Calculated properties

[r2SCAN with HSE06 band edges] inverse spinel Zn2SnO4 (space group No. 91), Pd interstitial (Pd_i) (remark: a lower state may be missing; less sure for a partly filled d or f shell; an unsure finite-size correction; the host's gap may be too narrow): (4+/3+) level relative to the valence band maximum = 0.80 eV, (4+/3+) level's depth below the conduction band minimum = 2.47 eV, (3+/2+) level relative to the valence band maximum = 1.38 eV, (3+/2+) level's depth below the conduction band minimum = 1.89 eV
[PBEsol at r2SCAN's lattice] baddeleyite (ZrO2), Nb-Si pair (NbZr–SiZr), charge 0, C1 symmetry, local vibrational mode: the highest of 2, mainly a stretch of O-Si (remark: its lab check passed, but had no case like this): harmonic wavenumber = 908 cm^-1
[PBEsol on HSE06 geometries] o-HfO2 (space group No. 29), W substituting for Hf (WHf), charge -1, spin 3/2, about C1 symmetry, nucleus: Hf with 7 O at 2.04 to 2.23 Å, 3.41 Å from the atom with the most spin (remark: the electron may be partly the host's own): local spin population from Voronoi analysis = 0.013 electrons
[r2SCAN] GaN, Ca-P pair (CaGa–PN), in its lowest form at each charge (remark: not checked against measurements): defect relaxation volume for q = 0 = 24.4 Å3, slope of the defect formation energy versus biaxial strain in the (001) plane (tensile positive) for charge state 0 = -635 meV/%, formation energy change per unit tensile strain under [100] uniaxial stress, defect charge 0 = -215 meV/%
[r2SCAN+rVV10] Al(Hf) substitutional point defect at the 180° domain wall with (010) wall plane in FE orthorhombic Pca2_1 Hf0.5Zr0.5O2, with the tetragonal pattern kept and the polar layers in register, cations ordered in planes that alternate along c, at -1% biaxial strain across the polar axis, charge -1, defect at (0, 0, 0) of the non-polar parent's cell, one defect per 53 Å² of wall: min. Al bond length (most stable DW site) = 1.83 angstrom, Bader charge on Al at the lowest-energy domain-wall site = 2.59 e, smallest Al bond length, lower-energy domain = 1.84 angstrom, q_Bader(Al) in the preferred domain = 2.59 e
[r2SCAN+rVV10] amorphous SiO2 with 4.1 OH per nm², band of the bend of OH bonded to Si (mixed with the Si-O stretch of OH bonded to Si; motion of the slab's own bonds; the highest in wavenumber of 3 such; 2 modes per cell) at the reacting site before the step O-H* + O-Si(nPr)Cl2* → (O)2Si(nPr)Cl* + HCl (earlier: Si(nPr)Cl3 binds at O-H and loses Cl as HCl), 1.5 nm² cell (remark: such values missed their lab check in r2SCAN+rVV10; one small patch, and a learned potential made the glass): lowest harmonic frequency in the band = 1027 cm^-1, position of the band's highest-lying mode in the harmonic approximation = 1052 cm^-1, harmonic wavenumber for polarization perpendicular to the surface = 1029 cm^-1, harmonic vibrational wavenumber for polarisation in the surface plane = 1044 cm^-1
[r2SCAN+rVV10//rev-vdW-DF2] H2O* → OH* + H* on Mo(321) precovered with 10.8 F/nm², 1.11 nm² cell (remark: the same calculation in rev-vdW-DF2 missed its lab check on clean surfaces' barriers; the barrier may be too high, as the path starts above the reactants' lowest state; the layer rearranges into a higher form than its reference, and a lower one may exist; it binds differently on the clean surface): coverage-induced shift of the transition-state energy from its clean-surface value, both relative to the gas phase = 0.83 eV
[HSE06 (partly with r2SCAN force constants) + T-matrix] bixbyite In2O3, Al substituting for In (AlIn), S6-symmetric In site, charge +2 (remark: not checked against measurements; the defect's scattering is probably a little low; a charged defect's resonance can depend on the cell's size; rough, as an atom is too loosely held to be harmonic): ν_res, lowest resonant scattering frequency of phonons, sharp or broad, from phase shifts = 0.96 THz
[r2SCAN on r2SCAN+rVV10 geometries] clean Al(111) surface, O atom (bonded to C and Si, and to Al of the surface) of intact adsorbed Si(OEt)4, coverage 0.91 per nm²: Bader effective charge of oxygen in the ground state = -1.44 e, atoms-in-molecules (AIM) charge on O with the core vacancy present and its charge counted = -0.87 e, increase in the adsorbate's Bader electron population with the core hole (an overestimate of the charge transfer) = 0.37
[HSE06 on r2SCAN geometries] amorphous In-Ga-Zn-O (In:Ga:Zn = 1:1:4), Zn atom (bonded to 4 O; 2.60 Å from the defect) at interstitial H (charge -1; as a hydroxyl; nearest metals Ga at 2.5 Å, Zn at 2.6 Å, Zn at 2.6 Å, Zn at 2.9 Å and Ga at 2.9 Å) (remark: such values missed their lab check; a learned potential made the glass; it may ionize in a larger cell; metals trap two of the electrons, and in HSE06 such forms are almost never as stable as charge +1): ⁶⁷Zn quadrupole coupling C_Q (eQV_zz/h) = 27.2 MHz
[HSE06 on r2SCAN geometries] amorphous indium-zinc oxide (1:3 In:Zn), O atom (bonded to 2 In and 2 Zn at 1.99 to 2.29 Å), defect-free, quenched sample 7 (remark: such values missed their lab check; a learned potential made the glass): ¹⁷O quadrupole coupling constant (C_Q) = 2.80 MHz
[PBEsol] clean Ir(111) surface, band of the antisymmetric Mo-F stretch of F bonded to Mo (the higher in wavenumber of 2 such; one mode per cell) at the reacting site after the step MoF6 → MoF5* + F*, 1.0 nm² cell (remark: not checked against measurements; the product may have lower forms): out-of-plane IR intensity per cell = 13 km/mol